Crystal  Symmetry  Case  Method  Remark  Surface energy [J/m^2]
CdAlSbSe(11-20) slab  R3m, no. 160  6.5 Å film  mBEEF  doubtful: it includes the strain energy of another functional's geometry  0.47
Ta$_{7}$Ir$_{6}$(10-11) slab  R-3m, no. 166  13.4 Å film  r2SCAN+SOC  doubtful: it includes the strain energy of another functional's geometry  2.99
Pd$_{2}$Au$_{8}$Ag(110) slab  C2/m, no. 12  7.8 Å film  GGA-PBEsol  -  1.43
ZrIrP(10-10) slab  P-62m, no. 189  16.6 Å film  r2SCAN+SOC  doubtful: it includes the strain energy of another functional's geometry  2.09
ordered Ga$_{0.5}$Al$_{0.5}$Cl$_{2}$(001) slab  P2$_{1}$/c, no. 14  14.1 Å film  r²SCAN  -  0.05
Zr$_{5}$TaZn$_{4}$(110) slab  P4/mmm, no. 123  9.4 Å film  HSE  doubtful: it includes the strain energy of another functional's geometry  1.87
Ca$_{3}$Ir$_{4}$Sn$_{4}$(100) slab  I-43m, no. 217  8.0 Å film  SG4  doubtful: it includes the strain energy of another functional's geometry  1.46
HfTi2Se  Cmcm  (110) surface, 9.9 Å film  MS-PBEl  doubtful: it includes the strain energy of another functional's geometry  1.93